First-principles data

r²SCAN gives intergranular diffusion of B along the Σ5 (210)[001] symmetrical tilt boundary in fcc Rh (remark: this method missed its lab check) a segregation energy from its most stable site in bulk Rh (negative if bound) of -1.20 eV.
r²SCAN predicts that F diffusion along the coincidence interface of Rh(111) with Ti-terminated TiN(111) (matched at 16:13 surface cells, rotated by 13.9°, TiN strained by -0.4% and -0.4%) (remark: this method missed its lab check; an idealized interface) has a segregation energy from its most stable site in bulk Rh (negative if bound) of -2.27 eV.
RPBE predicts that cobalt interfacial diffusion at the coincidence-lattice interface of Rh(111) against Si<sub>3</sub>N<sub>4</sub>(0001) in its β phase (matched at 25:3 surface cells, rotated by 30°, Si3N4 strained by 2% and 2%) (remark: the same calculation in r2SCAN missed its lab check; an idealized interface) has a segregation energy from its most stable site in bulk Rh (negative if bound) of -0.23 eV.